{"formula": "VRe3", "sg": "Pm-3n", "case": "(110) surface", "xc": "r²SCAN", "work function [eV]": 4.0}
{"formula": "TlLa3", "sg": "Pm-3m", "case": "(110) surface plane", "xc": "r²SCAN", "work function [eV]": 2.8}
{"formula": "CsCl-type AlRu", "case": "(110) surface plane", "xc": "r²SCAN", "work function [eV]": 4.8}
{"formula": "Ru", "case": "(0001) surface plane", "xc": "r²SCAN", "work function [eV]": 5.0, "observed": "work function = 5.52 eV (single crystal, (0001) face, photoemission)"}